Simulation summary

At the MACE-MPA-0 (machine-learned potential) level, Ge2NaZn2 (I4/mmm) ([001] axis strained uniaxially by -2%) (remark: without LO-TO splitting) shows a highest-frequency Γ mode without LO–TO splitting of 233 cm^-1.
At the PBE level, CSi (P-6m2) shows a theoretical density of 3.646 g/cc, a mean distance to the closest neighbouring atom of 2.095 Å, an a-axis length of 2.861 Å, a c lattice constant of 2.575 Å and a shortest distance between silicon and a neighbouring atom of 2.095 Å. In the lab, CSi (4H, P63mc) shows a density of 3.2 g/cm³.
According to r2SCAN, a two-dimensional crystal of Ga2SeTe (in-plane ε_xx = ε_yy = +1%) has a calculated E_g (direct) of 1.758 eV.
According to PET-OMAD-S (machine-learned potential), GeSe2 (P6_3/mmc) (remark: doubtful: it includes the strain energy of another functional's geometry) has an E − E(Fdd2) of 246.4 meV per atom.
According to HSE06@PBE, MoTe4W (P-3m1) (+2% (0001) biaxial strain) has a calculated energy gap of 1.03 eV.
At the MACE-MPA-0 (machine-learned potential) level, TiGeO4 (Cmmm) (on the lattice of SnGeO4) (remark: without LO-TO splitting) shows a highest-frequency Γ mode without LO–TO splitting of 688 cm^-1.
According to optB88-vdW, CdI2 (R-3m) has an elastic constant C33 of 23.68 GPa, an elastic constant C44 of 6.03 GPa and a Poisson's ratio ν_H in the Hill approximation of 0.290. In experiments on CdI2 (CdI2 type, P-3m1), the Poisson's ratio is 0.305 (298 K, Hill average of single-crystal elastic constants, Brillouin scattering).
According to rev-vdW-DF2, Ge3O4Sn (Pm) has a hole effective mass (harmonic mean over directions) of 0.588 mₑ.
According to PBE, Si2N2O (Cmc21) (+1% uniaxial strain along [100]) has a ΔE vs. the undeformed cell of 0.985 meV per atom and a uniaxial stress σ (positive in tension) of 2.770 GPa.
According to HSE06@PBE, CaSrSn2O6 (P4/mmm) has a calculated energy gap of 3.33 eV.
At the PBEsol level, KLaHfTiO6 (Pmm2) (-1.2% biaxial strain in the (100) plane) shows an average in-plane stress (tensile positive) of -4.248 GPa.
At the PET-OMat-S (machine-learned potential) level, BGaIn2Sb4 (Pm) shows a lowest ω_opt(Γ) (< 0 if imaginary) of 35.37 cm^-1.
According to r2SCAN, CaGaLi (P-6m2) (-2.4% (0001) biaxial strain) (remark: doubtful) has a near-Fermi-level density of states (DOS, window half-width ≈ 0.2 eV) of 0.854 states/eV per atom and a ΔE vs. the undeformed cell of 7.470 meV per atom.
At the PET-OMat-S (machine-learned potential) level, S4SnV (Cmmm) shows a ΔE_f of -0.42 eV per atom.
At the PET-MAD-S 1.6 (machine-learned potential) level, BrClCu2 (Amm2) shows a ΔE_f of -0.32 eV per atom.
According to PBE, H6LiPbTi (F-43m) (+1% (001) biaxial strain) has a V/N of 11.8 Å3/atom.